| crystal | space group | case | theory | remark | substitutional energy [eV] |
|---|---|---|---|---|---|
| Sr3BSbO3 | P63/mmc | substitutional P on the Sb site (PSb), 1 in 6 | r2SCAN+D3(BJ) | doubtful: it includes the strain energy of another functional's geometry | 0.23 |
| HfNb2P | Cmcm | substitutional Ti on the Hf site (TiHf), 1 in 6 | r²SCAN | - | 0.40 |
| Cu2BiInSe4 | I-42m | Sb substituting for Bi, 1 in 4 | HSE06 | - | 0.56 |
| Heusler TiCu2Al | - | substitutional Ni on the Cu site (NiCu), 1 in 16 | HSE06 | - | -0.86 |
| tin ditelluride | C2/m | substitutional Sb on the Te site (SbTe), 1 in 16 | SevenNet-0 (machine-learned potential) | doubtful: it includes the strain energy of another functional's geometry | 0.09 |
| AgInHfS4 | Imma | Cd substituting for In, 1 in 4 | r²SCAN | - | 1.12 |
| Pd2Sn | Pnma | substitutional Bi on the Sn site (BiSn), 1 in 8 | SevenNet-l3i5 (machine-learned potential) | - | 0.87 |
| ordered Ru2ZnSn0.5Ge0.5 | P4/mmm | substitutional Pb on the Sn site (PbSn), 1 in 4 | BEEF-vdW | doubtful: it includes the strain energy of another functional's geometry | 1.58 |
| Ca2AsH | Cmcm | substitutional Bi on the Ca site (BiCa) (12-fold site), 1 in 16 | HSE06 | doubtful: it includes the strain energy of another functional's geometry | 3.29 |
| chalcopyrite magnesium silicon arsenide | - | substitutional Sb on the Mg site (SbMg), 1 in 16 | MS-B86bl | doubtful: it includes the strain energy of another functional's geometry | 3.14 |
| ordered Rb0.5K0.5PbI3 | R3 | substitutional Te on the I site (TeI) (site 1 of 2), 1 in 18 | HSE06 | - | 1.98 |
| TiSnS2Se2 | P3m1 | substitutional Sb on the Se site (SbSe) (site 3 of 4), 1 in 16 | r²SCAN | doubtful: it includes the strain energy of another functional's geometry | 1.58 |